Calculations on hexagonal ZnO(112̄0)/rhombohedral ZnSnF₆(011̄2) with r2SCAN+rVV10 yield a work of separation of 1.30 J/m², a shortest distance across the interface of 1.99 angstrom and a dipole potential step across the interface of -2.62 eV.